K4H2Se in R-3m by r2SCAN+rVV10 → magnetic moment 0.0 μB/atom
rhombohedral Tl2O in R-3m by r2SCAN → formation energy per atom -0.7 eV/atom [observed: formation enthalpy -178.7 kJ/mol, or -0.6174 eV/atom (298 K)]